Calculated properties

Formula & Case & Functional & Remark & Result \\
\hline
the 180° domain wall on (10-10) in wurtzite SiC & the zigzag inversion boundary IDB* & r²SCAN+rVV10 & - & average length of the bonds formed by Si within a ferroelectric domain 1.885 Å; mean bond distance around Si atoms at the domain wall 1.876 Å; mean bond length about Si atoms at the energy maximum along the wall-migration path 1.866 Å \\
anatase TiO2 with 3 Si for Ti in 8 formula units & one quasi-random cell, stress-free, space group P2 & r²SCAN+rVV10 & not checked against measurements & mean Si–X distance (X = bonded atom) 1.795 Å; ECoN(Si) 6; mean Ti–X distance (X = bonded atom) 1.934 Å; ECoN(Ti) 5.9 \\